Task: estimate the HSE06 result for ordered Ba0.25Sr0.75Si2 [P-3m1, no. 164].
Answer: calculated band gap 0.00 eV

Task: estimate the HSE06 result for the point defect Ti_Lu (7-fold site) in Lu3TaO7 [C2221, no. 20] (1 in 12).
Answer: calculated widest gap near the Fermi level 2.585 eV, calculated gap between filled and empty levels 2.585 eV, net spin moment of the cell 1 μB and largest spin moment on one atom 0.740 μB

Q: What does r2SCAN give for Y3Pt2Ni [P4/mmm]?
A: The lattice constant a is 3.449 Å, the lattice constant c is 10.35 Å, the density is 9.655 g/cm³, the mean distance to the nearest neighbour is 2.978 Å and the shortest distance between two atoms is 2.954 Å.

Task: estimate the LDA result for a (010)-oriented surface of Ga3Al2N2Sb3 [Cm, no. 8] (7.7 Å film).
Answer: ionization energy 4.92 eV

Task: estimate the HISS result for a (11-20)-oriented surface of Ti2PdN [R-3m, no. 166] (7.3 Å film).
Answer: work function 3.40 eV

Task: estimate the HSE06 result for B substituting for C in V3Al2C [P4132] (12.5% B).
Answer: density of states within about 0.4 eV of the Fermi level 0.361 states/eV per atom

Q: What does r2SCAN give for the (001) surface of LaCo4B4 [P42/n] (5.6 Å film)?
A: The mean distance to the nearest neighbour is 1.995 Å, the distance between the film's outermost nuclei is 4.648 Å and the shortest distance between two atoms is 1.806 Å.

Q: What does r2SCAN+D3(BJ) give for an isolated sheet of VPtSe3Te [Pm, no. 6] (1 layer)?
A: The mean distance to the nearest neighbour is 2.484 Å, the height between the outermost atoms is 3.315 Å, the lattice constant a is 3.650 Å and the lattice constant b is 6.013 Å.

Q: What does PBEsol give for a (110)-oriented surface of HfZr4C4N [I4/mmm, no. 139] (4.6 Å film)?
A: The density of states within about 0.2 eV of the Fermi level is 0.287 states/eV per atom.

Task: estimate the LDA result for the point defect Hg_Zn in Cu2ZnSiSTe3 [Cm, no. 8] (1 in 4) (remark: doubtful: it includes the strain energy of another functional's geometry).
Answer: substitution energy 0.64 eV

Task: estimate the r2SCAN+D3(BJ) result for the point defect Te_Cl (2-fold site) in TaOCl2Br [C2/m, no. 12] (1 in 12).
Answer: substitution energy 2.90 eV

Task: estimate the PBEsol result for a (11-20)-oriented surface of ordered In0.25Al0.75P0.5As0.5 [R3m, no. 160] (6.0 Å film).
Answer: ionization energy 5.44 eV

Q: What does BEEF-vdW give for a (100)-oriented surface of CaNiSi3 [I4mm, no. 107] (6.1 Å film) (remark: doubtful: it includes the strain energy of another functional's geometry)?
A: The surface energy is 1.03 J/m².

Task: estimate the r2SCAN result for MnCu3Al6 [P3m1, no. 156].
Answer: formation energy -0.21 eV per atom

Task: estimate the PET-MAD-S 1.6 (machine-learned potential) result for Zr4PtAg [P4/mmm, no. 123].
Answer: lowest optical phonon at the zone centre (negative if imaginary) 71.17 cm⁻¹

Task: estimate the r2SCAN-L result for a neutral Li interstitial in ZrSn3S7Se [P3m1] (36-atom cell, from the pure elements) (remark: doubtful: it includes the strain energy of another functional's geometry).
Answer: formation energy -1.45 eV

Q: What does SOGGA11 give for ordered Mg0.4Zn0.6S0.8Se0.2 [Cm, no. 8]?
A: The calculated widest gap near the Fermi level is 2.243 eV and the calculated gap between filled and empty levels is 2.243 eV.

Q: What does HSE06 give for a (010)-oriented surface of Co2Hf3Ge4 [C2/m, no. 12] (7.9 Å film) (remark: doubtful: it includes the strain energy of another functional's geometry)?
A: The surface energy is 1.18 J/m².

Task: estimate the MS-PBEl result for As substituting for Te in Pt2Se3Te [P2/m] (1 in 4) (remark: doubtful: it includes the strain energy of another functional's geometry).
Answer: substitution energy 0.15 eV

Task: estimate the r2SCAN result for CaPt6B2 [P-31m, no. 162].
Answer: lattice constant a 5.561 Å and lattice constant c 5.486 Å

Q: What does HISS+SOC give for a (110)-oriented surface of InSnI3 [C2/m, no. 12] (8.6 Å film) (remark: doubtful: it includes the strain energy of another functional's geometry)?
A: The surface energy is 0.08 J/m².

Q: What does HSE06 give for a (10-10)-oriented surface of Ba2SrS3 [P-3m1, no. 164] (11.4 Å film)?
A: The mean distance to the nearest neighbour is 2.928 Å, the distance between the film's outermost nuclei is 9.847 Å and the shortest distance between two atoms is 2.797 Å.

Task: estimate the GAM result for Zn substituting for Au (site 1 of 3) in Ca3Au4 [R-3] (1 in 16) (remark: doubtful: it includes the strain energy of another functional's geometry).
Answer: substitution energy 1.02 eV

Task: estimate the PBEsol result for Hf2TiNi2 [Immm, no. 71].
Answer: bulk modulus 148 GPa